Calculated properties

At the r²SCAN level, GaBPSb (space group P3m1) (under biaxial strain of +1.5% in the (0001) plane) shows an energy relative to the unstrained structure of 6.168 meV/atom and an avg. in-plane stress (+ = tension) of 3.373 GPa.